First-principles data

Crystal & Symmetry & Case & Method & ΔEf [eV per atom] & measured \\
\hline
calcite-type aluminum orthoborate & - & - & r2SCANh & -2.98 & - \\
trigonal cesium yttrium gold oxide (CsY2AuO4) & P-3m1, no. 164 & - & r²SCAN & -2.67 & - \\
cubic Sc2RuSn intermetallic & Fm-3m, no. 225 & - & r²SCAN & -0.55 & - \\
Zr20Ge16O & C2/m & no spin & r²SCAN & -0.90 & - \\
rhombohedral beryllium oxide & R3m, no. 160 & - & HSE06+D3 & -2.88 & BeO (bromellite, P63mc): formation enthalpy -608.35 kJ/mol (298.15 K) \\
orthorhombic tantalum iron germanide (TaFeGe) & Pnma, no. 62 & - & r²SCAN & -0.28 & - \\
orthorhombic Au3Al8 intermetallic & Cmmm, no. 65 & - & r²SCAN & -0.32 & - \\
rhombohedral Sn15Zn16TeO48 & R3, no. 146 & - & r2SCANh & -1.71 & - \\